monoclinic PtCuZn3 (001) in C2/c, 6.5 Å thick film by DFT-r2SCAN → mean distance to the nearest neighbour 2.595 Å, distance between the film's outermost nuclei 4.713 Å, shortest distance between two atoms 2.544 Å
orthorhombic TaNbCo (110) in Fmmm, 4.3 Å thick film by HSE12 (remark: doubtful: it includes the strain energy of another functional's geometry) → surface energy 2.9 J/m²
Na5H4F in C2/m, (110) surface, 9.5 Å film by DFT-HSE06 → ionization energy 4.8 eV
orthorhombic YGeBi (001) in Cmcm, 6.2 Å thick film by vdW-DF-cx → theoretical band gap 0.0 eV
triclinic Mg4CdHgSe6 in P1 by DFT-HSE06 (remark: doubtful) → hole mass (harmonic mean over directions) 0.453 m_e
tetragonal FeRh3Al2 in P4/mmm, Mn_{Fe}, 1-in-4 replacement by DFT-HSE06 → density of states within about 0.4 eV of the Fermi level 0.168 states/eV per atom, spin polarisation near the Fermi level -2.68 %, net spin moment of the cell 19.19 μB, largest spin moment on one atom 4.262 μB
tetragonal Sc2PdAu in P4/mmm, Hf_{Sc}, 1-in-16 replacement by r2SCAN+SOC (remark: doubtful: it includes the strain energy of another functional's geometry) → substitution energy 0.7 eV
orthorhombic ZnGa2SnN4 in Pmm2, neutral N_{i}, 32-atom simulation cell, with respect to the elemental phases by DFT-PBEsol → formation energy 3.5 eV
Zn2WMoN4 in P-6m2 by DFT-PBEsol → lowest optical phonon at the zone centre (negative if imaginary) 56.45 cm⁻¹
tetragonal Li2Ag2TiS4 in I-42m, Sb_{Ti}, 1-in-4 replacement by RS-DDH → theoretical gap between filled and empty levels 1.283 eV, net spin moment of the cell 1 μB, largest spin moment on one atom 0.151 μB
tetragonal La4Zr3TiSi4 in I-42m by SCAN+rVV10 → density of states within about 0.4 eV of the Fermi level 1.107 states/eV per atom, energy of mixing from LaZrSi and LaTiSi in the P4/nmm structure 8.182 meV/atom
tetragonal CoAl2 in P4/mmm, neutral N_{i}, 24-atom cell, Al-rich growth conditions by SCAN+rVV10 (remark: doubtful: it includes the strain energy of another functional's geometry) → formation energy -0.5 eV
orthorhombic NbW2Ge2Si4 in Fmm2, Hf_{Nb}, 1-in-4 replacement by DFT-r2SCAN → density of states within about 0.4 eV of the Fermi level 0.209 states/eV per atom
hexagonal tricopper phosphide, neutral v_{Cu} (site 3 of 4), supercell size: 24 atoms by DFT-r2SCAN → mean outward shift of the defect site's first shell of neighbours -0.074 Å, largest shift of a host atom 0.444 Å
tetragonal MgHf4Zn (101) in P4/mmm, 12.2 Å thick film by DFT-HSE06 → density of states within about 0.2 eV of the Fermi level 0.558 states/eV per atom
orthorhombic SiGeO4 (010) in Cmmm, 12.3 Å thick film by PBEsol+D3 → theoretical smallest direct gap 2.357 eV
rhombohedral NaScS2 in R-3m, As_{S}, 1-in-14 replacement by DFT (LDA) (remark: doubtful: the moment doesn't fit the electron count, so bands are partly filled on this k-mesh) → net spin moment of the cell 0.570 μB, largest spin moment on one atom 0.320 μB
zincblende beryllium monosulfide in F-43m, Ge_{S}, 1-in-27 replacement by PBEsol+SOC → net spin moment of the cell 1.983 μB, largest spin moment on one atom 0.555 μB, largest orbital moment on one atom, in size 0.030 μB
Ba6SiGeO2 in I-42m by DFT-PBEsol → formation energy -1.3 eV per atom
orthorhombic Ta3Nb2C5 in Immm by BEEF-vdW → density of states within about 0.2 eV of the Fermi level 0.338 states/eV per atom
Sc3Rh4Cu in R-3m, (10-10) surface, 3.8 Å film by DFT-r2SCAN → theoretical band gap 0.0 eV
BiInO3 in R3c, (11-20) surface, 11.7 Å film by vdW-DF3-opt1 → electron affinity 3.9 eV
orthorhombic copper(II) metasilicate (CuSiO3) in Pmma, Bi_{Si}, 1-in-6 replacement by DFT-PBEsol (remark: not the ground state) → net spin moment of the cell 5 μB, largest spin moment on one atom 0.686 μB
tetragonal HfTi5Nb2N8 in I4/mmm, neutral N_{i}, 32-atom simulation cell, with respect to the elemental phases by optB86b-vdW (remark: doubtful: it includes the strain energy of another functional's geometry) → formation energy 3.3 eV